When substitutional Mg on the Au site (MgAu) in tetragonal TiAu2 [I4/mmm, No. 139] (10% Mg) is calculated with GGA-PBEsol, the a is 3.415 Å, the cell length c is 8.550 Å, the average of the 10 shortest interatomic distances from the doping site is 2.839 Å and the relative change in volume per atom is 1.067 %.

We ran r²SCAN on substitutional P on the N site (PN) (site 3 of 3) in rhombohedral Ti7C2N5 [R-3m, No. 166] (5% P) and found that its a is 3.032 Å, its cell length c is 52.03 Å, its average of the 6 shortest interatomic distances from the doping site is 2.292 Å and its relative change in volume per atom is 2.103 %.

We ran rVV10 on substitutional Cl on the Te site (ClTe) (site 1 of 7) in monoclinic TiMo3STe7 [Pm, No. 6] (1 in 14) and found that its a is 6.202 Å, its b is 3.558 Å, its cell length c is 13.81 Å, its average of the 3 shortest interatomic distances from the doping site is 2.526 Å and its relative change in volume per atom is -2.439 %.

When Hg substituting for Zn (next to 8 Pt and 4 Zn) in Pt5Zn3 [Cmmm] (16.7% Hg) is calculated with r²SCAN, the a is 7.564 Å, the b is 7.926 Å, the cell length c is 3.996 Å, the average of the 12 shortest interatomic distances from the doping site is 2.819 Å and the relative change in volume per atom is 3.152 %.

We ran r²SCAN on substitutional Se on the S site (SeS) in monoclinic Y6ZnTe3S2 [C2/m, No. 12] (1 in 6) and found that its a is 7.186 Å, its b is 12.42 Å, its cell length c is 7.418 Å, its average of the 6 shortest interatomic distances from the doping site is 2.907 Å and its relative change in volume per atom is 0.711 %.

We ran r²SCAN on substitutional Zn on the Al site (ZnAl) in cubic Y3Ni6Al2 [Im-3m, No. 229] (1 in 8) and found that its a is 8.875 Å, its average of the 6 shortest interatomic distances from the doping site is 2.472 Å and its relative change in volume per atom is -0.210 %.

When substitutional Nb on the Sc site (NbSc) in rhombohedral Sc2MoAl3 [R-3m, No. 166] (1 in 16) is calculated with r²SCAN, the a is 5.340 Å, the cell length c is 13.05 Å, the average of the 16 shortest interatomic distances from the doping site is 3.129 Å and the relative change in volume per atom is -0.722 %.

We ran r²SCAN on substitutional F on the S site (FS) (site 1 of 3) in monoclinic Sr2Hf3S8 [C2/m, No. 12] (1 in 16) and found that its a is 14.36 Å, its b is 7.693 Å, its cell length c is 6.348 Å and its relative change in volume per atom is -0.456 %.

We ran r²SCAN on hexagonal Y3PtZn3Si2 [P-62m, No. 189] and found that its a is 6.875 Å, its cell length c is 4.225 Å, its ρ is 6.857 g/cc, its mean NN distance is 2.733 Å and its shortest nearest-neighbor distance is 2.672 Å.

We ran GGA-PBEsol on cubic MoNi5 [F-43m, No. 216] and found that its a is 6.453 Å.

When substitutional C on the N site (CN) in triclinic In5AlNP5 [P1, No. 1] (1 in 4) is calculated with r²SCAN, the a is 3.998 Å, the b is 6.960 Å, the cell length c is 10.69 Å, the average of the 4 shortest interatomic distances from the doping site is 2.235 Å and the relative change in volume per atom is 0.122 %.

We ran r²SCAN on Pb substituting for In (next to 4 Ga and 8 In) in In6GaBi [P4/mmm] (1 in 24) and found that its a is 4.906 Å, its cell length c is 8.817 Å, its average of the 12 shortest interatomic distances from the doping site is 3.352 Å and its relative change in volume per atom is 0.925 %.